Calculated properties

We ran LAK on r2SCAN geometries on an H atom (neighbours Zn at 1.63 Å (which has 3 O), In at 2.26 Å (5 O); nearest O at 2.58 and 2.77 Å) at interstitial H (charge -1; as H on metal; nearest metals Zn at 1.6 Å, In at 2.3 Å, In at 2.6 Å, Zn at 3.7 Å and Ga at 3.7 Å) in amorphous phase of In-Ga-Zn-O with 3:1:1 cation stoichiometry (remark: such values missed their lab check, which had only other elements; a learned potential made the glass; usually not the lowest form at this charge; includes a lasting rearrangement of the glass) and found that its ²H quadrupole coupling C_Q (eQV_zz/h) is 0.059 MHz and its EFG tensor asymmetry is 0.26.
We ran HSE06 on r2SCAN geometries on an H atom (neighbours Zn at 1.64 Å (which has 3 O), In at 2.06 Å (6 O); nearest O at 2.56 and 2.63 Å; H at 2.09 Å) at an O vacancy holding two H (charge 0; as two H on metals; the missing O was bonded to 3 In and 1 Zn; nearest metals In at 2.2 Å, Zn at 2.2 Å, In at 2.3 Å, In at 2.5 Å and Ga at 3.2 Å) in amorphous phase of In-Ga-Zn-O with 4:1:1 cation stoichiometry (remark: such values missed their lab check, which had only other elements; a learned potential made the glass) and found that its ²H quadrupole coupling C_Q (eQV_zz/h) is 0.049 MHz and its EFG tensor asymmetry is 0.50.
When an H atom (neighbours In at 1.91 Å (which has 5 O), In at 1.94 Å (5 O); nearest O at 2.67 and 2.80 Å) at interstitial H (charge -1; as H on metal; nearest metals In at 1.9 Å, In at 1.9 Å, In at 3.2 Å, In at 3.2 Å and In at 3.5 Å) in amorphous oxide of In and Zn in the atomic ratio 5:1 is calculated with LAK on r2SCAN geometries (remark: such values missed their lab check, which had only other elements; a learned potential made the glass; usually not the lowest form at this charge; includes a lasting rearrangement of the glass), the ²H quadrupole coupling C_Q (eQV_zz/h) is 0.059 MHz and the EFG tensor asymmetry is 0.17.
When an H atom (neighbours Zn at 1.69 Å (which has 4 O), Zn at 1.93 Å (4 O), In at 2.27 Å (5 O); nearest O at 2.54 and 2.60 Å) at interstitial H (charge -1; as H on metal; nearest metals Zn at 1.7 Å, Zn at 1.9 Å, In at 2.3 Å, Zn at 2.5 Å and Zn at 3.1 Å) in amorphous phase of In-Ga-Zn-O with 5:1:6 cation stoichiometry is calculated with DFT (r2SCAN) (remark: such values missed their lab check, which had only other elements; a learned potential made the glass; usually not the lowest form at this charge; includes a lasting rearrangement of the glass), the ²H quadrupole coupling C_Q (eQV_zz/h) is 0.042 MHz and the EFG tensor asymmetry is 0.41.
We ran DFT (r2SCAN) on an H atom (neighbours In at 1.91 Å (which has 6 O), In at 2.06 Å (6 O); nearest O at 2.55 and 2.59 Å) at an O vacancy holding one H (charge +1; as H on metal; the missing O was bonded to 3 In and 1 Ga; nearest metals In at 2.3 Å, In at 2.4 Å, Ga at 2.4 Å, In at 2.5 Å and Ga at 2.8 Å) in amorphous phase of In-Ga-Zn-O with 2:3:1 cation stoichiometry (remark: such values missed their lab check, which had only other elements; a learned potential made the glass) and found that its ²H quadrupole coupling C_Q (eQV_zz/h) is 0.031 MHz and its EFG tensor asymmetry is 0.64.
We ran HSE06 on r2SCAN geometries on an H atom (neighbours Zn at 1.66 Å (which has 3 O), Zn at 1.72 Å (5 O); nearest O at 2.39 and 2.65 Å) at interstitial H (charge -1; as H on metal; nearest metals Zn at 1.7 Å, Zn at 1.7 Å, Zn at 2.6 Å, Zn at 2.7 Å and Zn at 2.9 Å) in amorphous oxide of In and Zn in the atomic ratio 1:2 (remark: such values missed their lab check, which had only other elements; a learned potential made the glass; usually not the lowest form at this charge; includes a lasting rearrangement of the glass) and found that its ²H quadrupole coupling C_Q (eQV_zz/h) is -0.041 MHz and its EFG tensor asymmetry is 0.84.
When an H atom (neighbours Zn at 1.60 Å (which has 2 O), Zn at 1.71 Å (4 O); nearest O at 2.57 and 2.73 Å) at an O vacancy with one H 3.0 Å away (charge -1; as H on metal; the missing O was bonded to 1 In and 2 Zn; the metals nearest to the vacant site are In at 1.5 Å, Zn at 1.7 Å, Zn at 2.6 Å, Ga at 3.1 Å and Zn at 3.1 Å) in amorphous phase of In-Ga-Zn-O with 1:1:4 cation stoichiometry is calculated with HSE06 on r2SCAN geometries (remark: such values missed their lab check, which had only other elements; a learned potential made the glass; metals trap two of the electrons, and in HSE06 such forms are almost never as stable as charge +1), the ²H quadrupole coupling C_Q (eQV_zz/h) is 0.077 MHz and the EFG tensor asymmetry is 0.31.
We ran LAK on r2SCAN geometries on an H atom (neighbours Zn at 1.67 Å (which has 3 O), In at 2.04 Å (5 O); nearest O at 2.61 and 2.62 Å) at interstitial H (charge -1; as H on metal; nearest metals Zn at 1.7 Å, In at 2.0 Å, Zn at 2.5 Å, In at 3.1 Å and In at 3.3 Å) in amorphous oxide of In and Zn in the atomic ratio 2:1 (remark: such values missed their lab check, which had only other elements; a learned potential made the glass; usually not the lowest form at this charge; includes a lasting rearrangement of the glass) and found that its ²H quadrupole coupling C_Q (eQV_zz/h) is 0.052 MHz and its EFG tensor asymmetry is 0.30.
We ran LAK on r2SCAN geometries on an H atom (of a hydroxyl; nearest O at 0.966 and 2.24 Å; its O has Ga at 2.00 Å (which has 5 O), In at 2.38 Å (6 O)) at interstitial H (charge -1; as a hydroxyl; nearest metals Ga at 2.4 Å, Ga at 2.7 Å, Ga at 2.7 Å, In at 2.7 Å and In at 2.8 Å) in amorphous phase of In-Ga-Zn-O with 1:3:2 cation stoichiometry (remark: such values missed their lab check, which had only other elements; a learned potential made the glass; metals trap two of the electrons, and in HSE06 such forms are almost never as stable as charge +1) and found that its ²H quadrupole coupling C_Q (eQV_zz/h) is 0.299 MHz and its EFG tensor asymmetry is 0.03.
When an H atom (of a hydroxyl; nearest O at 1.008 and 1.65 Å; its O has Ga at 2.00 Å (which has 4 O), Zn at 2.01 Å (4 O), Ga at 2.19 Å (3 O)) at interstitial H (charge -1; as a hydroxyl; nearest metals Ga at 2.5 Å, Zn at 2.5 Å, Ga at 2.5 Å, Ga at 2.7 Å and Ga at 2.8 Å) in amorphous Ga-Zn oxide (Ga:Zn = 2:1) is calculated with LAK on r2SCAN geometries (remark: such values missed their lab check, which had only other elements; a learned potential made the glass; metals trap two of the electrons), the ²H quadrupole coupling C_Q (eQV_zz/h) is 0.174 MHz and the EFG tensor asymmetry is 0.10.
When an H atom (of a hydroxyl; nearest O at 1.028 and 1.49 Å; its O has In at 2.16 Å (which has 6 O), In at 2.28 Å (5 O), In at 2.40 Å (6 O)) at interstitial H (charge -1; as a hydroxyl; nearest metals In at 2.3 Å, In at 2.7 Å, In at 2.7 Å, In at 2.8 Å and In at 3.1 Å) in amorphous In2O3 is calculated with LAK on r2SCAN geometries (remark: such values missed their lab check, which had only other elements; a learned potential made the glass; it may ionize in a larger cell; metals trap two of the electrons, and in HSE06 such forms are almost never as stable as charge +1; includes a lasting rearrangement of the glass), the ²H quadrupole coupling C_Q (eQV_zz/h) is 0.135 MHz and the EFG tensor asymmetry is 0.14.
When an H atom (neighbours Ga at 1.68 Å (which has 4 O), In at 1.92 Å (5 O); nearest O at 2.38 and 2.49 Å; H at 2.04 Å) at an O vacancy holding two H (charge 0; as two H on metals; the missing O was bonded to 1 In and 2 Ga; nearest metals Ga at 2.0 Å, Ga at 2.2 Å, In at 2.3 Å, Ga at 2.8 Å and Ga at 3.5 Å) in amorphous oxide of In and Ga in the atomic ratio 1:2 is calculated with LAK on r2SCAN geometries (remark: such values missed their lab check, which had only other elements; a learned potential made the glass), the ²H quadrupole coupling C_Q (eQV_zz/h) is 0.073 MHz and the EFG tensor asymmetry is 0.20.
When an H atom (of a hydroxyl; nearest O at 1.017 and 1.51 Å; its O has Ga at 1.85 Å (which has 4 O), Zn at 2.10 Å (4 O), Zn at 2.23 Å (3 O)) at interstitial H (charge -1; as a hydroxyl; nearest metals Ga at 2.2 Å, Zn at 2.4 Å, Zn at 2.5 Å, Ga at 2.5 Å and Zn at 2.6 Å) in amorphous phase of In-Ga-Zn-O with 1:2:1 cation stoichiometry is calculated with HSE06 on r2SCAN geometries (remark: such values missed their lab check, which had only other elements; a learned potential made the glass; metals trap two of the electrons, and in HSE06 such forms are almost never as stable as charge +1; includes a lasting rearrangement of the glass), the ²H quadrupole coupling C_Q (eQV_zz/h) is 0.151 MHz and the EFG tensor asymmetry is 0.12.
When an H atom (neighbours In at 1.89 Å (which has 4 O), In at 1.96 Å (5 O); nearest O at 2.51 and 2.66 Å) at an O vacancy holding two H (charge 0; as two H on metals; the missing O was bonded to 3 In and 1 Zn; nearest metals In at 2.0 Å, Zn at 2.1 Å, In at 2.2 Å, In at 2.3 Å and Zn at 3.6 Å) in amorphous In-Ga-Zn oxide (In:Ga:Zn = 2:1:2) is calculated with HSE06 on r2SCAN geometries (remark: such values missed their lab check, which had only other elements; a learned potential made the glass), the ²H quadrupole coupling C_Q (eQV_zz/h) is 0.052 MHz and the EFG tensor asymmetry is 0.39.
When an H atom (neighbours Zn at 1.64 Å (which has 3 O), Zn at 1.73 Å (4 O); nearest O at 2.61 and 2.74 Å) at an O vacancy holding one H (charge -1; as H on metal; the missing O was bonded to 2 In and 2 Zn; nearest metals In at 1.6 Å, In at 2.0 Å, Zn at 2.1 Å, Zn at 3.2 Å and Zn at 3.5 Å) in amorphous phase of In-Ga-Zn-O with 5:1:3 cation stoichiometry is calculated with LAK on r2SCAN geometries (remark: such values missed their lab check, which had only other elements; a learned potential made the glass; metals trap two of the electrons, and in HSE06 such forms are almost never as stable as charge +1), the ²H quadrupole coupling C_Q (eQV_zz/h) is 0.067 MHz and the EFG tensor asymmetry is 0.37.
We ran DFT (r2SCAN) on an H atom (of a hydroxyl; nearest O at 1.019 and 1.54 Å; its O has Ga at 1.85 Å (which has 4 O), In at 2.12 Å (6 O)) at interstitial H (charge +1; as a hydroxyl; nearest metals Ga at 2.4 Å, Ga at 2.5 Å, In at 2.5 Å, Ga at 2.7 Å and Ga at 3.3 Å) in amorphous oxide of In and Ga in the atomic ratio 1:5 (remark: such values missed their lab check, which had only other elements; a learned potential made the glass) and found that its ²H quadrupole coupling C_Q (eQV_zz/h) is 0.148 MHz and its EFG tensor asymmetry is 0.21.
We ran HSE06 on r2SCAN geometries on an H atom (neighbours Ga at 1.69 Å (which has 3 O), Ga at 1.79 Å (3 O); nearest O at 2.66 and 2.82 Å) at an O vacancy holding one H (charge +1; as H on metal; the missing O was bonded to 3 Ga; nearest metals Ga at 1.7 Å, Ga at 1.9 Å, Ga at 2.8 Å, Ga at 2.9 Å and Ga at 3.2 Å) in glassy Ga2O3 (remark: such values missed their lab check, which had only other elements; a learned potential made the glass) and found that its ²H quadrupole coupling C_Q (eQV_zz/h) is 0.068 MHz and its EFG tensor asymmetry is 0.37.